Computed values

cubic BAs, Cr substituting for B (CrB), most favourable atomic arrangement for each defect charge by HSE06 (remark: a charge isn't stable at this strain; not checked against measurements) -> transition level above the valence band top at +2% biaxial strain in the (001) plane in the most favourable orientation (+1/0) -0.001 eV